DFT results

Q: What does DFT (r2SCAN) give for V₄SnC₂As (P6̄m2, No. 187)?
A: The reflectivity at 450 nm is 45 %, the reflectivity at 550 nm is 50 %, the reflectivity at 633 nm is 52 % and the reflectivity at 650 nm is 52 %.

Task: estimate the DFT (r2SCAN) result for PdCu₃Zn₄ (I4/mmm, No. 139).
Answer: reflectivity at 450 nm 39 %, reflectivity at 550 nm 83 %, reflectivity at 633 nm 91 % and reflectivity at 650 nm 92 %